Calculated properties

Formula	Case	Method	Remark	Bader charge of the reacting Cu atom at the transition state [e]	Bader charge of the reacting Ru atom at the transition state [e]	Bader charge of the reacting C atom at the transition state [e]
bare Cu(111)	reaction Ru(tmm)(CO)3 → Ru(tmm)(CO)2* + CO* (Ru(tmm)(CO)3 = tricarbonyl(trimethylenemethane)ruthenium) at a full inhibitor layer of 1,2,4-triazole (bound by triazole → C2H2N3* + ½ H2; 5.4 per nm²), 1.48 nm² cell	r²SCAN+rVV10	a spectator ligand has slipped on or left its metal; the inhibitors move aside, over an unknown barrier	0.02	0.91	1.12